Computed values

* Cs2TeOF4 (Cmcm), holes: HSE06 + SOC (remark: The holes are so heavy that they may hop rather than move in bands, which the calculation assumes) highest power factor over relaxation time (300 K) 6.0 ×10¹⁰ W/(m K² s), highest power factor over relaxation time (600 K) 5.3 ×10¹⁰ W/(m K² s), highest power factor over relaxation time (900 K) 5.3 ×10¹⁰ W/(m K² s)
* tetragonal B1 Cu1 Hg2 Se4 (I-4), p-type transport: HSE06 + SOC highest power factor over relaxation time (with a coefficient of at least 100 microvolt per K, 300 K) 6.8 ×10¹⁰ W/(m K² s)
* triclinic P2 Pt1 Si3 (P1), electron carriers: r2SCAN + SOC (remark: The undoped crystal's own electrons and holes change the coefficient by 10 μV/K or more up to 10¹⁸ per cm³ at 900 K, and the second set's often at heavier doping and lower temperature too. Those values hang on the gap, and on giving electrons and holes the same relaxation time. r2SCAN usually makes a gap too narrow. HSE06 gives these bands a gap of 1.00 eV) highest power factor over relaxation time (600 K) 44 ×10¹⁰ W/(m K² s), highest power factor over relaxation time (900 K) 70 ×10¹⁰ W/(m K² s)
* monoclinic C6H6CaCl2N2O (Pc), electron carriers: r2SCAN + SOC highest power factor over relaxation time (600 K) 8.0 ×10¹⁰ W/(m K² s), highest power factor over relaxation time (900 K) 8.1 ×10¹⁰ W/(m K² s)
* high-temperature hexagonal barium aluminum oxide, p-type transport: HSE06 + SOC highest power factor over relaxation time (900 K) 32 ×10¹⁰ W/(m K² s)
* low-temperature La2WO6, electron carriers: r2SCAN + SOC (remark: The electrons are so heavy that they may hop rather than move in bands, which the calculation assumes) highest power factor over relaxation time (300 K) 2.7 ×10¹⁰ W/(m K² s), highest power factor over relaxation time (600 K) 2.2 ×10¹⁰ W/(m K² s)
* hexagonal Mo1 Se6 Te2 W3 (P-6m2), p-type transport: HSE06 + SOC highest power factor over relaxation time (300 K) 9.0 ×10¹⁰ W/(m K² s), highest power factor over relaxation time (600 K) 14 ×10¹⁰ W/(m K² s), highest power factor over relaxation time (900 K) 19 ×10¹⁰ W/(m K² s)
* rhombohedral Bi2 Ge2 Te5 (R3m), p-type transport: r2SCAN + SOC (remark: The undoped crystal's own electrons and holes change the coefficient by 10 μV/K or more up to 10¹⁹ per cm³ at 300 K, up to 10²⁰ at 600 K and up to 10²⁰ at 900 K, and the second set's often at heavier doping and lower temperature too. Those values, of which some even have their sign reversed, hang on the overlap, and on giving electrons and holes the same relaxation time. r2SCAN can close a real gap. HSE06 gives these bands no gap) highest power factor over relaxation time (300 K) 2.4 ×10¹⁰ W/(m K² s), highest power factor over relaxation time (600 K) 2.3 ×10¹⁰ W/(m K² s), highest power factor over relaxation time (900 K) 5.8 ×10¹⁰ W/(m K² s)
* W2MoSe4S2 (P3m1), electrons: r2SCAN + SOC (remark: The undoped crystal's own electrons and holes change the coefficient by 10 μV/K or more up to 10¹⁸ per cm³ at 600 K and up to 10¹⁹ at 900 K, and the second set's often at heavier doping and lower temperature too. Those values hang on the gap, and on giving electrons and holes the same relaxation time. r2SCAN usually makes a gap too narrow. HSE06 gives these bands a gap of 0.84 eV) highest power factor over relaxation time (300 K) 5.6 ×10¹⁰ W/(m K² s), highest power factor over relaxation time (600 K) 15 ×10¹⁰ W/(m K² s), highest power factor over relaxation time (900 K) 25 ×10¹⁰ W/(m K² s)
* Ta3AlC2 MAX phase, electron carriers: r2SCAN + SOC (remark: The undoped crystal's own electrons and holes change the coefficient by 10 μV/K or more up to 10²⁰ per cm³ at 300 K, up to 10²¹ at 600 K and up to 10²¹ at 900 K, and the second set's often at heavier doping and lower temperature too. Those values hang on the overlap, and on giving electrons and holes the same relaxation time. r2SCAN can close a real gap. HSE06 gives these bands no gap) highest power factor over relaxation time (300 K) 13 ×10¹⁰ W/(m K² s), highest power factor over relaxation time (600 K) 34 ×10¹⁰ W/(m K² s), highest power factor over relaxation time (900 K) 40 ×10¹⁰ W/(m K² s)
* tetragonal Ba1 Ge2 P2 (P42mc), p-type transport: HSE06 + SOC highest power factor over relaxation time (300 K) 5.4 ×10¹⁰ W/(m K² s), highest power factor over relaxation time (600 K) 13 ×10¹⁰ W/(m K² s)
* trigonal AlAsO4 (aluminum orthoarsenate) (P3121), p-type transport: HSE06 + SOC (remark: The holes are so heavy that they may hop rather than move in bands, which the calculation assumes) highest power factor over relaxation time (900 K) 16 ×10¹⁰ W/(m K² s)
* orthorhombic CaZrO3 (Pnma), holes: r2SCAN + SOC highest power factor over relaxation time (300 K) 21 ×10¹⁰ W/(m K² s)
* BaBi2F12 (P-1), holes: r2SCAN + SOC (remark: The holes are so heavy that they may hop rather than move in bands, which the calculation assumes) highest power factor over relaxation time (600 K) 7.5 ×10¹⁰ W/(m K² s), highest power factor over relaxation time (900 K) 7.1 ×10¹⁰ W/(m K² s)
* orthorhombic As1 Ru1 Sb1 (Pmn21), p-type transport: HSE06 + SOC highest power factor over relaxation time (with a coefficient of at least 100 microvolt per K, 300 K) 33 ×10¹⁰ W/(m K² s)
* tetragonal As4 Ge1 Hg2 Si1 (I-4), electron carriers: HSE06 + SOC highest power factor over relaxation time (300 K) 0.46 ×10¹⁰ W/(m K² s)
* γ-indium sesquiselenide, p-type transport: r2SCAN + SOC highest power factor over relaxation time (300 K) 5.1 ×10¹⁰ W/(m K² s), highest power factor over relaxation time (600 K) 10 ×10¹⁰ W/(m K² s), highest power factor over relaxation time (900 K) 12 ×10¹⁰ W/(m K² s)
* monoclinic yttrium oxytungstate, p-type transport: HSE06 + SOC (remark: The holes are so heavy that they may hop rather than move in bands, which the calculation assumes) highest power factor over relaxation time (300 K) 12 ×10¹⁰ W/(m K² s), highest power factor over relaxation time (600 K) 15 ×10¹⁰ W/(m K² s), highest power factor over relaxation time (900 K) 15 ×10¹⁰ W/(m K² s)
* melilite-type Ba2ZnGe2O7, p-type transport: HSE06 + SOC (remark: The holes are so heavy that they may hop rather than move in bands, which the calculation assumes) highest power factor over relaxation time (600 K) 11 ×10¹⁰ W/(m K² s), highest power factor over relaxation time (900 K) 12 ×10¹⁰ W/(m K² s)
* trigonal LiBaPO4 (lithium barium orthophosphate) (P31c), p-type transport: r2SCAN + SOC highest power factor over relaxation time (900 K) 24 ×10¹⁰ W/(m K² s)
* LaInF6 (Fm-3m), electrons: HSE06 + SOC highest power factor over relaxation time (300 K) 3.4 ×10¹⁰ W/(m K² s), highest power factor over relaxation time (600 K) 9.3 ×10¹⁰ W/(m K² s), highest power factor over relaxation time (900 K) 16 ×10¹⁰ W/(m K² s)
* rhombohedral As1 Sb1 Se2 Te1 (R3m), p-type transport: r2SCAN + SOC (remark: The undoped crystal's own electrons and holes change the coefficient by 10 μV/K or more up to 10¹⁹ per cm³ at 600 K and up to 10²⁰ at 900 K, and the second set's often at heavier doping and lower temperature too. Those values hang on the gap, and on giving electrons and holes the same relaxation time. r2SCAN usually makes a gap too narrow. HSE06 gives these bands a gap of 0.32 eV) highest power factor over relaxation time (900 K) 87 ×10¹⁰ W/(m K² s)
* tetragonal ThCl4 (thorium chloride) (I41/a), electron carriers: HSE06 + SOC (remark: The electrons are so heavy that they may hop rather than move in bands, which the calculation assumes) highest power factor over relaxation time (300 K) 11 ×10¹⁰ W/(m K² s), highest power factor over relaxation time (600 K) 9.9 ×10¹⁰ W/(m K² s), highest power factor over relaxation time (900 K) 8.5 ×10¹⁰ W/(m K² s)
* H-type La2Si2O7 (P-1), electrons: r2SCAN + SOC (remark: The electrons are so heavy that they may hop rather than move in bands, which the calculation assumes) highest power factor over relaxation time (600 K) 0.53 ×10¹⁰ W/(m K² s), highest power factor over relaxation time (900 K) 0.44 ×10¹⁰ W/(m K² s)